Computed values

When ZnEt2 adsorbed on Cu(100), with half a layer of Cl in fourfold hollows (c(2×2)) (coverage 0.99 × 10¹⁴ cm⁻², molecular state) is calculated with r2SCAN+rVV10, the minimum non-bonding separation of adsorbate Zn from surface Cl is 3.28 Å.